Calculated properties

We ran MS2 on CoPt2NiSi4 (Pm) (remark: doubtful: it includes the strain energy of another functional's geometry) and found that its formation energy from the elements is -0.50 eV atom⁻¹.
When Hg2Zn2S3Se (P3m1, trigonal) is calculated with r2SCAN (remark: doubtful: the gap is so narrow that the bands may be crossed or inverted), the calculated smallest valence-to-conduction band gap at the same k-point is 0.123 eV.
When KLaSn2O6 (P4/mmm) is calculated with PBEsol, the Debye temperature from elastic constants is 519.0 K.
We ran PBE on CuBiF4 (R-3m, rhombohedral) (under an applied pressure of 5 GPa) and found that its calculated VBM–CBM gap is 0.94 eV.